{"formula": "NiLaN₂", "sg": "P4/mmm", "xc": "HSE", "density of states within about 0.4 eV of the Fermi energy [states/eV per atom]": 0.623, "largest normal-mode wavenumber at the simulation cell's Brillouin-zone center [cm-1]": 679.6}
{"formula": "YVO4", "sg": "I41/amd", "case": "+3% shear strain between [001] and [100]", "xc": "r²SCAN", "softest optical mode frequency at q = 0 (negative if unstable) [cm-1]": 92.02}
{"formula": "Al₂STe₂", "sg": "Imm2", "xc": "HSE", "electron effective mass [m₀]": 0.36}
{"formula": "Zn₃CdS₂Se₂", "sg": "P3m1", "xc": "Stillinger-Weber (force field)", "C44 [GPa]": 30.11, "Poisson's ratio from the Hill-averaged bulk and shear moduli": 0.301, "polycrystalline P-wave velocity [km s⁻¹]": 4.897, "isotropic aggregate VS [km s⁻¹]": 2.611, "Debye temperature from elastic constants [K]": 307.8}
{"formula": "WPb₂CaO₆", "sg": "C2/m", "xc": "r²SCAN", "remark": "doubtful: the cell and its end members may not have kept one structure", "excess enthalpy over a mechanical mixture of C2/m Ca₃WO₆ and C2/m Pb₃WO₆ [meV atom⁻¹]": -43.89}
{"formula": "ZrBi₂CaO₆", "sg": "R3", "xc": "GGA-PBEsol", "electron effective mass [m₀]": 1.05}
{"formula": "TiZr₂SiO₈", "sg": "Imm2", "xc": "HSE", "formation energy from the elements [eV atom⁻¹]": -3.20}
{"formula": "InY₃N", "sg": "Pm3̄m", "xc": "HSE", "formation energy from the elements [eV atom⁻¹]": -1.14}
{"formula": "CaI₂", "sg": "P4₂/mnm", "xc": "GGA-PBEsol", "remark": "without LO-TO splitting", "ω_max(Γ) [cm-1]": 190}
{"formula": "chalcopyrite SnZnN₂", "case": "at 5 GPa", "xc": "r2SCAN+D3(BJ)-ATM", "average volume per atom [Å³ per atom]": 13.0}
{"formula": "AlMn₃V₂", "sg": "Cmmm", "xc": "TM", "remark": "doubtful: it includes the strain energy of another functional's geometry", "formation energy from the elements [eV atom⁻¹]": -0.21}
{"formula": "NaScSe₂", "sg": "R3m", "xc": "HISS", "calculated band-gap energy [eV]": 2.83}
{"formula": "SnZr₂Ag", "sg": "I4/mmm", "xc": "DFT-LDA", "density of states within about 0.2 eV of the Fermi energy [states/eV per atom]": 0.794, "mean Fermi velocity ⟨vF⟩ [10⁵ m/s]": 3.881}
{"formula": "Ru₂ZrHfSb₂", "sg": "P4̄m2", "xc": "HSE", "average volume per atom [Å³ per atom]": 20.6}
{"formula": "Pt₃TiZr₂GeSi₂", "sg": "Imm2", "xc": "GGA-PBEsol", "ε∞ (isotropic average)": 17.30, "direction-averaged n(0)": 4.160}
{"formula": "Ca₅SrSe₆", "sg": "C2/m", "xc": "r²SCAN", "ε(0)": 11.2}
{"formula": "Zn₂Au₂Ba₃As₄", "sg": "P3̄m1", "case": "-1.5% uniaxial strain along [1-100]", "xc": "r²SCAN", "average volume per atom [Å³ per atom]": 26.1}
{"formula": "CdMgSSe", "sg": "Pmm2", "xc": "r2SCAN+rVV10", "formation energy from the elements [eV atom⁻¹]": -1.16}
{"formula": "double perovskite TaLa₂NaO₆", "case": "-1.6% biaxial strain in the (010) plane", "xc": "GGA-PBEsol", "remark": "without LO-TO splitting", "ω_max(Γ) [cm-1]": 731}
{"formula": "V₂MoS₆", "sg": "R3̄", "xc": "rVV10", "average volume per atom [Å³ per atom]": 17.8}
{"formula": "Bi₂SSe₂", "sg": "R3̄m", "xc": "DFT-LDA", "formation energy from the elements [eV atom⁻¹]": -0.37}
{"formula": "Zn₄Cu₆VTa", "sg": "I4/mmm", "case": "at 20 GPa", "xc": "GGA-PBEsol", "density of states within about 0.4 eV of the Fermi energy [states/eV per atom]": 0.442}
{"formula": "Mo₂WC₃", "sg": "Cm", "xc": "PET-MAD-S 1.6 (machine-learned potential)", "bulk modulus B0 [GPa]": 292}
{"formula": "ZnMg₂O₃", "sg": "I4/mmm", "xc": "rigid-ion Morse (force field)", "average volume per atom [Å³ per atom]": 9.4}
{"formula": "GaAl₃", "sg": "Pm3̄m", "xc": "DFT-LDA", "calculated band-gap energy [eV]": 0.00}
{"formula": "IrNaK₂H₆", "sg": "Fm3̄m", "case": "-0.8% biaxial strain in the (110) plane", "xc": "r²SCAN", "ε(0)": 7.7}
{"formula": "ZnCd₂BeSe₄", "sg": "R3m", "case": "on the lattice of BeCd2ZnS4", "xc": "LMBJ", "calculated band-gap energy [eV]": 2.42}
{"formula": "Ga3AlAs2N2", "sg": "P3m1", "xc": "r²SCAN", "density of states within about 0.2 eV of the Fermi energy [states/eV per atom]": 0.068}
{"formula": "Al₄SiGe₃P₄", "sg": "Cm", "xc": "HSE", "calculated band-gap energy [eV]": 1.29}
{"formula": "Zn₄CdTe₅", "sg": "R3m", "xc": "r²SCAN", "electron effective mass [m₀]": 0.11}
{"formula": "BS", "sg": "P3̄m1", "xc": "HSE06+D3", "average volume per atom [Å³ per atom]": 14.0}
{"formula": "CaCsAs", "sg": "P4/nmm", "xc": "SevenNet-l3i5 (machine-learned potential)", "C44 [GPa]": 5.91, "Poisson's ratio from the Hill-averaged bulk and shear moduli": 0.229, "polycrystalline P-wave velocity [km s⁻¹]": 2.313, "isotropic aggregate VS [km s⁻¹]": 1.371, "Debye temperature from elastic constants [K]": 133.4}